{"compound": "tetragonal YHf2Pt2", "space_group": "I4/mmm, No. 139", "method": "DFT-r2SCAN", "resistivity times mean free path along worst axis [×10⁻¹⁶ Ω m²]": 16.6}
{"compound": "tetragonal ScTa4Ru5", "space_group": "P4/mmm, No. 123", "method": "DFT-r2SCAN", "resistivity times mean free path along worst axis [×10⁻¹⁶ Ω m²]": 28.9, "spin polarisation of current [%]": 13}
{"compound": "triclinic Ni4Cu7Zn", "space_group": "P-1, No. 2", "method": "DFT-r2SCAN", "resistivity times mean free path along worst axis [×10⁻¹⁶ Ω m²]": 9.94}
{"compound": "tetragonal La2RhIn8", "space_group": "P4/mmm, No. 123", "method": "DFT-r2SCAN", "resistivity times mean free path along worst axis [×10⁻¹⁶ Ω m²]": 33.9}
{"compound": "tetragonal Mg14InSn", "space_group": "P4/mmm, No. 123", "method": "DFT-r2SCAN", "resistivity times mean free path along worst axis [×10⁻¹⁶ Ω m²]": 11.7}
{"compound": "monoclinic Nb3Fe", "space_group": "P21/m, No. 11", "method": "DFT-r2SCAN", "resistivity times mean free path along worst axis [×10⁻¹⁶ Ω m²]": 27.0, "spin polarisation of current [%]": -14}
{"compound": "tetragonal CoPd6Ag", "space_group": "P4/mmm, No. 123", "method": "DFT-r2SCAN", "resistivity times mean free path along worst axis [×10⁻¹⁶ Ω m²]": 16.2}
{"compound": "Zr4GaPN2", "space_group": "P-6m2", "method": "DFT-r2SCAN", "resistivity times mean free path along worst axis [×10⁻¹⁶ Ω m²]": 33.8}
{"compound": "La3Ir2Ga4", "space_group": "C2/m", "method": "DFT-r2SCAN", "resistivity times mean free path along worst axis [×10⁻¹⁶ Ω m²]": 28.6}
{"compound": "HfTiFe4", "space_group": "P-3m1", "method": "DFT-r2SCAN", "resistivity times mean free path along worst axis [×10⁻¹⁶ Ω m²]": 22.5, "spin polarisation of current [%]": 22}
{"compound": "orthorhombic WMo2NiB3", "space_group": "Cmcm, No. 63", "method": "DFT-r2SCAN", "resistivity times mean free path along worst axis [×10⁻¹⁶ Ω m²]": 16.1}
{"compound": "monoclinic La3Y2ScTe6", "space_group": "C2/m, No. 12", "method": "r2SCAN+rVV10", "resistivity times mean free path along worst axis [×10⁻¹⁶ Ω m²]": 17.0}
{"compound": "Mg2ZrIr2", "space_group": "Cmmm", "method": "DFT-r2SCAN", "resistivity times mean free path along worst axis [×10⁻¹⁶ Ω m²]": 34.8}
{"compound": "Au4Ga2Sn", "space_group": "R-3m", "method": "DFT-r2SCAN", "resistivity times mean free path along worst axis [×10⁻¹⁶ Ω m²]": 10.9}
{"compound": "monoclinic MgIrGa4", "space_group": "C2/m, No. 12", "method": "DFT-r2SCAN", "resistivity times mean free path along worst axis [×10⁻¹⁶ Ω m²]": 43.5}
{"compound": "Sc2HfSi2", "space_group": "P4/mbm", "method": "DFT-r2SCAN", "resistivity times mean free path along worst axis [×10⁻¹⁶ Ω m²]": 16.2, "spin polarisation of current [%]": 11}